Calculations on Sb2AsTeS in C2/m with HSE06+D3(BJ) (remark: doubtful: it includes the strain energy of another functional's geometry) yield a formation energy referenced to the C2/m phases of Sb2AsS2 and Sb2AsTe2 of 4.005 meV atom⁻¹.